A15 V3Sn (Pm-3n, no. 223); PBE; energy of formation -0.06 eV per atom [measured: formation enthalpy = -66.9 kJ/mol, or -0.173 eV/atom (cubic, 298 K)]
CsCdSb (I41md); r2SCAN+rVV10; energy of formation -0.40 eV per atom